Relaxed structures from a DFT study of gaseous Cr(CO)5(N2); name: pentacarbonyl(dinitrogen)chromium

They can include metastable forms and fragments. An ion may have rearranged or come apart. Learned potentials proposed many of the starting structures.

The neutral form of Cr(CO)5(N2) (5 C, 1 Cr, 2 N and 5 O atoms, singlet), relaxed in ωB97X-D3(BJ):
13
pbc="F F F"
Cr 0 -0.007 0.01
C 0.126 1.104 -1.496
O 0.199 1.781 -2.417
C -1.505 -0.878 -0.789
O -2.399 -1.375 -1.296
C -1.172 1.27 0.823
O -1.867 2.055 1.274
C 1.173 -1.258 -0.84
O 1.874 -1.979 -1.38
C 1.511 0.89 0.772
O 2.413 1.448 1.192
N -0.139 -1.202 1.633
N -0.214 -1.849 2.513

The cation of Cr(CO)5(N2) (5 C, 1 Cr, 2 N and 5 O atoms, charge +1, doublet), relaxed in ωB97X-D3(BJ):
13
pbc="F F F"
Cr -0.006 0 0.004
C -1.614 -0.329 1.141
O -2.522 -0.518 1.781
C -0.738 -1.225 -1.383
O -1.157 -1.936 -2.15
C -0.866 1.629 -0.748
O -1.358 2.559 -1.152
C 0.727 1.224 1.39
O 1.122 1.929 2.177
C 0.854 -1.63 0.756
O 1.319 -2.566 1.179
N 1.681 0.341 -1.187
N 2.559 0.522 -1.807

The anion of Cr(CO)5(N2) (5 C, 1 Cr, 2 N and 5 O atoms, charge -1, doublet), relaxed in ωB97X-D3(BJ):
13
pbc="F F F"
Cr 0.061 0.597 -0.042
C 0.159 0.878 -1.831
O 0.221 1.058 -2.98
C -1.393 -0.586 -0.112
O -2.291 -1.318 -0.174
C -1.133 2.009 0.292
O -1.872 2.885 0.468
C 1.234 -0.866 -0.033
O 1.961 -1.771 -0.052
C 1.495 1.722 0.412
O 2.385 2.421 0.667
N -0.406 -3.201 2.139
N -0.423 -3.826 1.245
